Simulation summary

1. hexagonal antiperovskite Ba3NSb: HISS theoretical smallest direct gap 1.748 eV
2. Cu3RhAl4 (space group Im-3m): r2SCAN-L density of states within about 0.4 eV of the Fermi level 0.230 states/eV per atom